First-principles data

PBE+D3(BJ) gives CdHgCl2Br2 (P21/m) (P21/m order with 67% unlike pairs) a relative energy taking the P21/m atomic ordering with 0% unlike-species pairs as zero of 0.044 meV per atom.